We ran HSE06 hybrid DFT on monoclinic Ca4FeMnNiC5 (Cm) (remark: doubtful: the cell and its end members may not have kept one structure) and found that its energy of mixing ΔE_mix (reference states: Ca4FeNi2C5 and Ca4FeMn2C5, both in space group C2/m) is 0.619 meV per atom.